Simulation summary

r²SCAN with HSE06 band edges predicts that K on the Ba site in BaGa4O7 [No. 31] (remark: further charges may be stable) has a (0/-1) level relative to the valence band maximum of 1.39 eV and a (0/-1) level's depth below the conduction band minimum of 3.20 eV.